| Formula | Case | Theory | Remark | Transition level above valence band of amorphous Al2O3 (+2/+1) [eV] |
|---|---|---|---|---|
| an O vacancy near the interface of amorphous Al2O3 on amorphous SiO2 | 2.6 Å into the amorphous Al2O3 from interface 1 | r2SCAN meta-GGA | one site in one model; a metastable level in HSE06; includes a wider rearrangement of the stack; a lower structure may be missing; the same calculation in HSE06 missed its lab check | 3.33 |